Simulation summary

RPBE gives cubic TaW2Nb (F-43m) a density of states within about 0.2 eV of the Fermi energy of 0.665 states/eV per atom and an average band velocity magnitude at EF of 7.059 10⁵ m/s.